At the Stillinger-Weber (force field) level, Cd4TeSe2S (Cm) shows a G_VRH of 29.36 GPa, an isotropic Young's modulus in the Voigt–Reuss–Hill (VRH) scheme of 74.15 GPa, a maximum zone-centre vibrational frequency of the computational cell of 341.5 1/cm, an energy relative to the composition-weighted average of Cd2SeS and Cd2TeSe in their Pmc21 forms of 15.97 meV per atom, a Hill-averaged Poisson ratio of 0.263 and a longitudinal wave speed cL in a polycrystal of 4.036 km s⁻¹.
At the HSEsol level, a zinc atom occupying a vanadium lattice site (Zn_V) in tetragonal VIr (sublattice concentration 1/16) shows a density of states within about 0.4 eV of the Fermi energy of 0.679 states/eV per atom.
At the DFT-PBEsol level, Na2AgAsS4 (I-4) shows an enthalpy of formation of -0.53 eV/atom.
According to DFT-PBEsol, ZrTaAg (P4/nmm) has a cell volume per atom of 18.7 Å^3/atom.
According to DFT-HSE06, the ordered RuGe0.5Sn0.5 (110) surface (P4/mmm) (slab thickness = 6.5 Å) has a density of states within about 0.2 eV of the Fermi energy of 0.434 states/eV per atom.
At the DFT-r2SCAN level, the neutral silicon vacancy (V_Si) (site 2 of 5) in Ge5Si7 (P2) (supercell size: 48 atoms) shows an average outward relaxation of the first-neighbor shell around the defect of -0.243 Å and a greatest distance moved by any host atom of 0.357 Å.
According to DFT (LDA), Ta3NbSe3S3 (Pm) (remark: doubtful: it includes the strain energy of another functional's geometry) has an energy relative to the composition-weighted average of Nb4Se3S3 and Ta4Se3S3 in their Pm forms of -0.280 meV per atom.
According to HISS, the CaIrGa4 (001) surface (Pmma) (slab thickness = 6.9 Å) has a workfunction of 3.51 eV.
According to DFT-HSE06, the MgCoGe (100) surface (P4/nmm) (slab thickness = 9.6 Å) has a density of states within about 0.2 eV of the Fermi energy of 0.547 states/eV per atom.
According to PET-OMat-S (machine-learned potential), Ti2FeCoSb2 (R3m) has a cell volume per atom of 17.3 Å^3/atom.
According to HISS, the Si7C (100) surface (I-42m) (slab thickness = 7.8 Å) has a calculated band gap Eg of 0.39 eV.
According to DFT-HSE06, the Pd2CuIn (100) surface (I4/mmm) (slab thickness = 10.1 Å) (remark: doubtful) has a density of states within about 0.2 eV of the Fermi energy of 0.293 states/eV per atom.